Computed values

| compound | space group | case | method | remark | conduction-band effective mass [mₑ] |
|---|---|---|---|---|---|
| TaYN2O | Pmc21 | - | HSE | doubtful | 1.01 |
| AlScBa3O6 | Cmcm | - | r²SCAN | - | 1.02 |
| Mg4CaSrO6 | C2 | - | GGA-PBEsol | - | 0.33 |
| Mo2YLaN6 | Pm | - | mBJ | - | 0.88 |
| Sr3Na3As2Sb | P-62m | - | HSE | - | 0.15 |
| CaGa2AsPO7 | R3 | - | r²SCAN | - | 1.96 |
| GaBeSiN3 | Cc | - | HSE | - | 0.37 |
| NaH3O2 | Pbca | - | r2SCAN+D3(BJ) | - | 0.50 |
| In2PSb | Cm | - | HSE | - | 0.04 |
| Sr2Sc4S5O3 | Amm2 | - | r²SCAN | - | 0.66 |
| CdRb3KP2 | R3m | - | r2SCAN+D3(BJ) | - | 0.28 |
| Cu3LiCl4 | I-42m | - | GGA-PBEsol | - | 0.31 |
| Fr6H2BrF3 | Cm | - | GGA-PBEsol | - | 0.39 |
| K2Sb2STe3 | P1 | - | mBEEF | - | 0.44 |
| HgCd3S4 | Amm2 | - | r²SCAN | - | 0.11 |
| ThOPo | P4/nmm | sheet, 1 layer | HSE06+D3(BJ) | - | 0.24 |
| Al2ScCu3SiSe8 | P-4 | - | GGA-PBEsol | - | 0.24 |
| Al2Ga3As2Sb3 | I-4m2 | - | r²SCAN | - | 0.06 |
| Ba3SiO5 | P-43m | - | r2SCAN+D3(BJ) | - | 0.43 |
| CsLiPbSe2 | C2/m | - | r²SCAN | - | 0.46 |
| AlAuClBr3 | P1 | - | rVV10 | - | 0.37 |
| MoO2Cl2 | Cc | two-dimensional structure, 2 layers | LDA | - | 0.95 |
| ZnCaSrN2 | I4mm | - | r²SCAN | - | 0.38 |
| Mg5STe4 | I-4m2 | - | r²SCAN | - | 0.27 |
| BeGeAs2 | I-42d | - | WC | - | 0.31 |
| Sr3PSb | Pmmn | - | HLE17 | - | 0.64 |
| Mo4Mg3CaO16 | C2 | - | TM | - | 3.02 |
| Si2OSe3 | C2/m | - | r²SCAN | - | 0.84 |
| SrGe2I6 | C2/m | - | LDA | - | 0.47 |
| Y2Ga4ScAlN8 | Amm2 | - | N12 | - | 0.25 |
| AsSeCl | P63mc | - | rVV10 | - | 0.32 |
| HRhS2 | Pmn21 | - | LDA | - | 0.28 |